DFT results

crystal; symmetry; case; theory; out-of-plane strain normal to (0001) [%]
CdI2-type HfS2; -; -1% biaxial strain parallel to (0001); PBE+D3(BJ); 0.360
wurtzite BeTe; -; -2.4% biaxial strain parallel to (0001); DFT (PBE); 0.783
ψ-Au3In2; -; -2.4% biaxial strain parallel to (0001); DFT (PBE); 3.013
Mo1 S4 Ta1; P-6m2, No. 187; +2% biaxial strain parallel to (0001); PBE+D3(BJ); -0.465